HSE06 run on Pb4Sn2Se3Te3 in P1, neutral Sn-on-Se antisite (site 1 of 3), 24-atom cell, from the pure elements (remark: doubtful: it includes the strain energy of another functional's geometry) finished: formation energy = 2.58 eV
HSE06 run on Zr2O in Pnnm, (001) surface, 9.6 Å film finished: N(E) within ~0.2 eV of E_F = 0.542 states/eV per atom
SevenNet-l3i5 (machine-learned potential) run on Ag2Ga2S3Te in C2, point defect As(S) (site 1 of 2), 1 in 12 finished: energy of substitution = 1.12 eV
SevenNet-0 (machine-learned potential) run on Ti4FeRh in P4/mmm finished: volume per atom = 15.0 Å³ per atom